Computed values

Q: What does RPBE//rev-vdW-DF2 give for SiH3Cl* dissociation into SiH2Cl* and H* on the Si-terminated (112) surface of tetragonal MoSi2 with 6.5 preadsorbed Br atoms per nm² (in-plane cell area 1.24 nm²) (remark: the surface itself rearranges; the layer rearranges into a higher form than its reference, and a lower one may exist; the layer has a lower arrangement that the search missed; the barrier may be too high, as the path starts above the reactants' lowest state)?
A: The reverse barrier referenced to the products adsorbed separately is 0.93 eV.